First-principles data

Formula  Symmetry  Case  Functional  Remark  Result
wurtzite ZnO  P63mc  S on O's site, net spin 0 μB at charge +2 and 1 μB at charge +1  DD-r²SCAN  one charge is never the lowest (negative U)  mass-weighted displacement ΔQ between the charge states (+2/+1) 9.75 amu^½ Å; largest displacement of an atom between the charge states (+2/+1) 1.13 Å
non-crystalline In–Ga–Zn oxide with [In]:[Ga]:[Zn] = 3:2:1  -  defect-free  DFT (r2SCAN)  such values missed their lab check; a learned potential made the glass  mean size of the quadrupole coupling C_Q of ¹⁷O (mean over 8 quenched samples) 3.73 MHz; mean size of the quadrupole coupling C_Q of ¹⁷O (lowest of 8 quenched samples) 3.61 MHz; mean size of the quadrupole coupling C_Q of ¹⁷O (highest of 8 quenched samples) 3.93 MHz; scatter (1σ) of the mean size of the quadrupole coupling C_Q of ¹⁷O (over 8 quenched samples) 0.10 MHz; mean size of the quadrupole coupling C_Q of ⁶⁷Zn (mean over 8 quenched samples) 20.8 MHz; mean size of the quadrupole coupling C_Q of ⁶⁷Zn (lowest of 8 quenched samples) 20.1 MHz
single Sn adatom at a densely packed step edge of Ir(100)  -  -  transition-state theory on PBEsol with r²SCAN+rVV10's prefactor  the same calculation in r2SCAN+rVV10 missed its lab check on barriers  rate per path of hopping along the step's foot (25 °C) 1700 s⁻¹; rate per path of hopping along the step's foot (100 °C) 120000 s⁻¹; rate per path of hopping along the step's foot (250 °C) 1.7e+07 s⁻¹; rate per path of hopping along the step's foot (400 °C) 2.5e+08 s⁻¹
silicon carbodiimide nitride (Si<sub>2</sub>CN<sub>4</sub>)  Aea2  Ag<sub>C</sub>, Δμ_Ag = 0 eV, Δμ_C = 0 eV, relative to the elemental phases  r²SCAN with HSE06 band edges + a polaron self-interaction correction  the host itself is unstable; the chemical potentials are unsure; not converged with the cell's size; not checked against measurements  formation energy with Fermi level at valence band top (charge -2) 12.02 eV; formation energy with Fermi level in mid gap 6.25 eV
non-crystalline In–Ga–Zn oxide with [In]:[Ga]:[Zn] = 3:1:1  -  In atom (bonded to 5 O; 2.70 Å from the defect) at an O vacancy holding one H (charge +1; as H on metal; the missing O was bonded to 3 In and 1 Zn; nearest metals In at 2.1 Å, In at 2.2 Å, Zn at 2.6 Å, In at 2.7 Å and Zn at 2.9 Å)  HSE06 on r²SCAN geometries  such values missed their lab check, which had only other elements; a learned potential made the glass  quadrupole coupling C_Q of ¹¹⁵In -296 MHz
SiH<sub>3</sub>CH<sub>3</sub>* dissociation to SiH<sub>2</sub>CH<sub>3</sub>* + H* on the (111) face of Si-terminated CoSi<sub>2</sub> carrying 3.4 acetylacetonate per nm²  -  1.49 nm² cell, acac: acetylacetonate  harmonic transition-state theory on r²SCAN+rVV10//rev-vdW-DF2  the same calculation in rev-vdW-DF2 missed its lab check on clean surfaces' barriers; the surface itself rearranges; the layer has a lower arrangement that the search missed  log10 of the forward rate constant in s⁻¹ (200 °C) -3.4; log10 of the forward rate constant in s⁻¹ (300 °C) -1.0; log10 of the forward rate constant in s⁻¹ (400 °C) 0.8
IrSi  Pnma  free-standing 0.83 nm thick (101) film, 12 atomic layers, both faces Ir-terminated and cut 0.21 Å above the next Si layer, 300 K, current along [10-1]  RPBE on rescaled r²SCAN geometries  not checked against measurements; functionals differ widely on its moments  ballistic conductance per width (Fermi level shifted by -0.2 eV) 3.62 G₀/nm; ballistic conductance per width (Fermi level shifted by -0.1 eV) 3.90 G₀/nm; ballistic conductance per width (Fermi level shifted by +0.1 eV) 3.99 G₀/nm; ballistic conductance per width (Fermi level shifted by +0.2 eV) 4.01 G₀/nm
HZO (HfZrO<sub>4</sub>)  Pc  Y<sub>Zr</sub>–C<sub>O</sub>, polar orthorhombic phase, Hf and Zr in alternate (001) planes, charge +1, at a 3-fold site of O, C1 symmetry, local vibrational mode: the only one  PBEsol at r²SCAN's lattice  its lab check passed, but had no case like this  harmonic wavenumber 910 cm-1
ScAl  Pm-3m  Mg migration by the vacancy mechanism, on Al's site, paired with a vacancy of Al  optB86b-vdW on r²SCAN geometries  not checked against measurements; the whole cell distorts, so it may depend on the cell's size; an upper bound; activation energies built on it missed their lab check  migration barrier (in all three dimensions) 2.62 eV; top of the highest hop in which the guest moves (above the lowest guest-vacancy pair) 2.22 eV
cubic Y2O3  Ia-3  Ni on Y's site, on the Y site with 6 O neighbours at a mean 2.28 Å, net spin 2 μB at charge -1 and 1 μB at charge -2, in a metastable form at charge -2  hybrid DFT (HSE06)  a real capture probably passes through an excited state; one vibration describes it poorly; from an extrapolated curve; such barriers missed their lab check, and real ones can be far lower  Marcus capture barrier (electron capture at charge -1) 0.12 eV
a-InZnO (In:Zn = 1:2)  -  O atom (neighbours In at 2.05 Å (which has 4 O), In at 2.15 Å (5 O), In at 2.27 Å (5 O); 2.35 Å from the defect) at an O vacancy (charge +2; the missing O was bonded to 2 In and 2 Zn; nearest metals Zn at 2.2 Å, In at 2.5 Å, Zn at 2.6 Å, In at 2.6 Å and Zn at 3.3 Å), 1 eV broadening applied, energy calibrant: measured ZnO peak  r²SCAN with half a core hole  such values missed their lab check; a learned potential made the glass  onset of the O K-edge absorption (where the cross-section reaches 0.25 Mb) 530.63 eV; centroid of the O K-edge absorption (over 528 to 548 eV) 537.70 eV; peak energy of the O K-edge absorption (1st of 3 peaks) 532.7 eV; peak energy of the O K-edge absorption (2nd of 3 peaks) 535.0 eV; peak energy of the O K-edge absorption (3rd of 3 peaks) 539.2 eV
non-crystalline In–Ga–Zn oxide with [In]:[Ga]:[Zn] = 2:3:1  -  O atom (bonded to 2 In and 2 Ga; 2.82 Å from the defect) at an O vacancy (charge 0; the missing O was bonded to 2 In and 2 Ga; nearest metals Ga at 1.6 Å, In at 1.8 Å, In at 2.5 Å, Ga at 2.8 Å and Zn at 2.9 Å)  HSE06 on r²SCAN geometries  such values missed their lab check; a learned potential made the glass  quadrupole coupling C_Q of ¹⁷O -3.01 MHz